trigonal ordered K₁.₅Li₀.₅SeO₄ [P-3m1] by r2SCAN shifted to the HSE06 gap -> refractive index at long wavelengths 1.63, electronic permittivity 2.66, refractive index at 589 nm 1.65, birefringence at long wavelengths 0.017, birefringence at 589 nm 0.018, Abbe number 59
rhombohedral AsLa₈P₃Te₄ [R-3m] by r2SCAN+rVV10 -> band centre from the Fermi level (filled shells, Te 5p) -3.51 eV